Relaxed structures from a DFT study of As on B's site next to interstitial H in BAs (F-43m)

They can include metastable forms, forms that only their symmetry keeps from distorting, and reference structures, such as a clean host or a free molecule. Many lattices were held, and may come from another functional. Learned potentials proposed many of the starting structures, and made any amorphous part.

A supercell with the defect (109 As, 107 B and 1 H atoms, charge +1), relaxed in r2SCAN:
217
Lattice="0 14.3535 0 -14.3535 0 0 0 0 14.3535" pbc="T T T"
B -14.348 -0.001 -0.001
B -9.58 0.002 0.002
B -11.962 2.395 0.001
B -7.228 2.442 0.019
B -9.584 4.799 0.004
B -4.786 4.794 0.001
B -11.952 7.168 -0.001
B -7.18 7.178 0.001
B -2.389 7.175 0.002
B -14.308 9.525 0.013
B -4.784 9.564 -0.001
B -2.32 11.889 0.046
B -11.959 11.959 0.002
As -13.156 1.196 1.197
As -8.394 1.201 1.201
As -10.772 3.593 1.2
As -5.987 3.608 1.201
As -1.172 3.614 1.204
As -13.152 5.985 1.198
As -8.378 5.986 1.198
As -3.587 5.984 1.199
As -10.77 8.367 1.199
As -5.982 8.371 1.197
As -1.19 8.364 1.201
As -8.4 10.741 1.205
As -13.149 10.758 1.201
As -3.59 10.753 1.204
As -10.77 13.156 1.2
As -1.185 13.159 1.203
As -3.474 1.346 1.344
As -6.131 13.041 1.345
B -11.962 0.001 2.395
B -7.228 0.018 2.442
B -14.346 2.396 2.396
B -9.578 2.399 2.399
B -4.802 2.443 2.443
B -11.962 4.787 2.395
B -7.184 4.793 2.399
B -2.39 4.794 2.397
B -14.352 7.174 2.397
B -9.572 7.177 2.395
B -4.785 7.178 2.395
B -11.959 9.567 2.397
B -7.18 9.562 2.396
B -2.39 9.562 2.398
B -4.781 11.93 2.43
B -14.347 11.959 2.398
B -9.579 11.959 2.398
B -2.361 14.35 2.431
As -10.772 1.199 3.594
As -5.987 1.201 3.608
As -1.173 1.203 3.614
As -13.154 3.592 3.593
As -8.378 3.592 3.593
As -3.585 3.621 3.621
As -10.767 5.98 3.591
As -5.983 5.985 3.593
As -1.193 5.983 3.593
As -13.157 8.371 3.59
As -8.377 8.369 3.593
As -3.587 8.368 3.593
As -5.988 10.741 3.615
As -10.768 10.761 3.594
As -1.196 10.763 3.59
As -13.154 13.155 3.592
As -8.406 13.152 3.62
As -3.591 13.158 3.604
B -9.584 0.005 4.799
B -4.787 0.002 4.794
B -11.962 2.395 4.787
B -7.184 2.399 4.793
B -2.39 2.397 4.794
B -9.572 4.787 4.787
B -4.79 4.8 4.8
B 0.001 4.786 4.786
B -11.961 7.177 4.785
B -7.18 7.177 4.787
B -2.39 7.175 4.786
B -14.352 9.567 4.784
B -9.57 9.568 4.786
B -4.782 9.556 4.796
B -11.96 11.96 4.787
B -7.183 11.959 4.794
B -2.389 11.958 4.788
B -14.341 14.35 4.796
As -13.153 1.196 5.986
As -8.377 1.197 5.987
As -3.587 1.199 5.985
As -10.767 3.59 5.982
As -5.983 3.592 5.986
As -1.193 3.592 5.983
As -13.157 5.981 5.982
As -8.375 5.982 5.983
As -3.588 5.982 5.983
As -10.766 8.371 5.982
As -5.983 8.366 5.985
As -1.194 8.37 5.979
As -13.156 10.762 5.979
As -8.379 10.76 5.984
As -3.588 10.761 5.982
As -10.768 13.156 5.983
As -5.985 13.155 5.986
As -1.193 13.156 5.984
B -11.953 0 7.168
B -7.18 0.001 7.178
B -2.389 0.002 7.174
B -14.351 2.397 7.173
B -9.571 2.395 7.178
B -4.785 2.395 7.178
B -11.961 4.785 7.177
B -7.18 4.787 7.177
B -2.39 4.786 7.175
B -14.352 7.176 7.176
B -9.57 7.177 7.177
B -4.784 7.168 7.168
B -11.961 9.568 7.176
B -7.182 9.567 7.174
B -2.39 9.562 7.171
B -14.346 11.959 7.171
B -9.571 11.959 7.175
B -4.787 11.958 7.175
As -10.769 1.197 8.368
As -5.982 1.196 8.372
As -1.189 1.2 8.364
As -13.157 3.589 8.372
As -8.376 3.591 8.37
As -3.587 3.592 8.369
As -10.766 5.981 8.372
As -5.983 5.984 8.367
As -1.193 5.978 8.37
As -13.157 8.371 8.372
As -8.375 8.371 8.372
As -3.589 8.352 8.353
As -10.763 10.761 8.372
As -5.986 10.758 8.364
As -1.191 10.759 8.361
As -13.137 13.156 8.353
As -8.377 13.155 8.368
As -3.588 13.156 8.364
B -14.31 0.013 9.526
B -4.799 9.525 9.524
B -2.387 11.958 9.54
B -4.784 -0.001 9.564
B -11.958 2.397 9.567
B -7.18 2.395 9.562
B -2.389 2.398 9.563
B -14.352 4.784 9.567
B -9.57 4.786 9.568
B -4.781 4.797 9.556
B -11.961 7.176 9.568
B -7.182 7.174 9.567
B -2.389 7.171 9.562
B -14.352 9.568 9.568
B -9.568 9.567 9.567
B -11.956 11.958 9.562
B -7.183 11.959 9.563
B -9.581 14.35 9.557
As -8.399 1.203 10.743
As -5.987 3.614 10.742
As -3.607 10.697 10.697
As -1.128 13.178 10.697
As -13.149 1.2 10.759
As -3.59 1.203 10.754
As -10.768 3.593 10.762
As -1.195 3.589 10.764
As -13.156 5.978 10.763
As -8.378 5.983 10.761
As -3.588 5.982 10.761
As -10.763 8.371 10.763
As -5.986 8.364 10.759
As -1.19 8.361 10.76
As -13.145 10.758 10.76
As -8.375 10.762 10.764
As -10.768 13.155 10.762
As -5.988 13.159 10.756
B -2.321 0.046 11.89
B -4.779 2.431 11.93
B -4.83 11.889 11.889
H -2.355 11.915 11.926
B -7.217 14.35 11.931
B -11.959 0.002 11.959
B -14.347 2.398 11.958
B -9.578 2.398 11.959
B -11.96 4.786 11.959
B -7.182 4.794 11.959
B -2.388 4.789 11.957
B -14.346 7.171 11.958
B -9.571 7.175 11.959
B -4.786 7.175 11.958
B -2.387 9.54 11.957
B -11.956 9.562 11.958
B -7.183 9.563 11.959
B -14.323 11.957 11.956
B -9.572 11.958 11.958
As -3.237 12.804 12.806
As -6.13 1.346 13.042
As -10.769 1.199 13.157
As -1.185 1.202 13.159
As -13.154 3.591 13.156
As -8.405 3.619 13.154
As -3.59 3.604 13.158
As -10.767 5.982 13.157
As -5.985 5.985 13.156
As -1.192 5.983 13.157
As -13.136 8.351 13.157
As -8.377 8.367 13.156
As -3.587 8.363 13.157
As -1.128 10.697 13.177
As -10.768 10.761 13.156
As -5.988 10.754 13.159
As -13.149 13.156 13.157
As -8.388 13.16 13.161
B -2.361 2.431 14.348
B -14.34 4.797 14.35
B -7.216 11.931 14.35
As -4.72 14.289 14.288
B -9.581 9.556 14.35
